First-principles data

The reaction H* + H* → H2(g) (recombinative desorption) at the two atoms of one dimer (Si-H and Si-H) on H-covered Si(001)-2×1, calculated in a cell of four dimers (slab model with a 1.18 nm² lateral cell) was studied in transition-state theory on RPBE//r2SCAN+rVV10 (remark: r2SCAN+rVV10 missed its lab check on barriers), where its common logarithm of the reaction rate constant over the barrier (s⁻¹) at T = 400 °C equals -5.1, its common logarithm of the reaction rate constant over the barrier (s⁻¹) at T = 600 °C equals -0.8, its common logarithm of the reaction rate constant over the barrier (s⁻¹) at T = 800 °C equals 1.9 and its common logarithm of the reaction rate constant over the barrier (s⁻¹) at T = 1000 °C equals 3.7.
a 3-atom Ni cluster on Mo(110) (lowest flat-lying form) was studied in r2SCAN+rVV10, where its shortest intracluster Ni–Ni distance equals 2.50 Å, its distance to the nearest surface Mo atom equals 2.36 Å, its Q_Bader of the cluster equals -1.15 e, its sum of the Hirshfeld spin moments of the cluster atoms equals 0.0 μB and its E_adh (vs. isolated cluster at its as-adsorbed geometry, positive if bound) equals 10.44 eV.
Within r²SCAN, an In atom (bonded to 5 O; to 6 O without the defect; 1.96 Å from the defect) at an O vacancy holding one H (charge -1; as H on metal; the missing O was bonded to 3 In; nearest metals In at 1.9 Å, In at 1.9 Å, In at 2.0 Å, Zn at 2.9 Å and Ga at 3.5 Å) in InGaZnO4 quenched into the amorphous state at 3 K ps⁻¹ (remark: not checked against measurements; a learned potential made the glass; metals trap two of the electrons, and in HSE06 such forms are almost never as stable as charge +1; includes a lasting rearrangement of the glass; without the cell's charged background, about 0.2 eV higher per unit of positive charge; with the core hole its sign may differ) is found to have an In 1s BE shift (initial state only) vs. mean In BE of the defect-free film of 0.00 eV and an In 1s BE shift (initial state only, same atom, defective minus pristine) of 0.62 eV.
Within HSE06 ΔSCF on r2SCAN geometries, a Pb atom occupying a Zr lattice site (PbZr) in monoclinic zirconia [P21/c] (charge 0, atom: Zr with 7 O at 2.05 to 2.28 Å, 3.5 Å from the defect) (remark: such values missed their lab check, which had only other elements) is found to have a Zr 3d core-level binding energy shift from the defect-free crystal of -0.08 eV.
A C atom (bonded to 3 H and Al; C-Al 2.01 Å) of intact adsorbed AlMe3 on SiO2 (amorphous, 4.1 surface OH per nm²) (at a coverage of 0.69/nm²) was studied in HSE06 ΔSCF on r2SCAN+rVV10 geometries (remark: not checked against measurements; one small patch, and a learned potential made the glass; the surface is metastable, as it has a lower form; at best metastable, as a reacted form is lower), where its C 1s CLS (reference: C bonded to 3 H and Al in TMAl gas) equals -0.80 eV.
SiBr adsorbed on the Si-terminated (10-11) surface of hexagonal MoSi2 was studied in r2SCAN+rVV10//rev-vdW-DF2 (remark: the same calculation in rev-vdW-DF2 missed its lab check), where its formation energy referenced to gas-phase SiH4, HBr and H2 equals -1.83 eV.
Within r2SCAN+rVV10, a substrate-free HfO2 film 6 cation layers thick, cut parallel to the (100) plane of the monoclinic P21/c crystal (1 O replaced by 2 F apiece on each surface per 27 Å² cell) (remark: not checked against measurements; the k-mesh can miss a band edge) is found to have an electron affinity from the bulk CBM, averaged over both surfaces of 4.55 eV.
Si3Ge (space group P-4m2) in which Al replaces 0.694% of the Si atoms (2.5×10²⁰ cm⁻³) (ordered alloy, periodic array of neutral dopants, site beside 2 Si and 2 Ge, at the undoped r2SCAN lattice, site symmetry mm2, no spin-orbit coupling) was studied in r²SCAN (remark: not checked against measurements; another form is close in energy, and other methods may prefer it), where its energy of the conduction valley at 0.33 of the way from Γ to Z relative to the band edge (undoped host) equals 0.189 eV and its change on doping in the energy of the conduction valley at 0.33 of the way from Γ to Z relative to the band edge equals -0.002 eV.
Within transition-state theory on r2SCAN-D4//ωB97M-V, the gas-phase reaction BiH2Br → BiH + HBr (remark: not checked against measurements; the products need a change of spin) is found to have a lg(k∞/s⁻¹) at T = 200 °C of -0.6, a lg(k∞/s⁻¹) at T = 300 °C of 1.9 and a lg(k∞/s⁻¹) at T = 400 °C of 3.7.
monoclinic (P21/c) HfO2 where Al and Ge occupy 12.5% and 6.25% of the cation sites and compensating vacancies occupy 3.12% of the O sites (fully relaxed, single Hf26Al4Ge2O62 SQS) was studied in GGA-PBEsol (remark: not checked against measurements), where its direction-averaged optical permittivity equals 4.70.
Within RPBE//r2SCAN+rVV10, the removal of one surface atom as AlF3(g) on initially clean α-Al2O3(0001) slab in which 7.3 oxygen atoms per nm² have each been exchanged for 2 F (periodic surface cell, 1.37 nm² in area) (remark: not checked against measurements; a rebuilt layer, which a real surface needn't reach; an upper bound) is found to have a ΔE_rem (minimum over sites found, any ligands supplied by the surface) of 2.11 eV.
antipolar orthorhombic (Pbca) ZrO2 with Si on 6.25% of the cation sites (clamped to the polar phase's (111) plane at 0% biaxial strain, in its own lowest orientation, one quasi-random Zr30Si2O64 cell) was studied in LDA (remark: not checked against measurements), where its ΔE relative to the polar Pca2_1 film equals 17.3 meV per formula unit.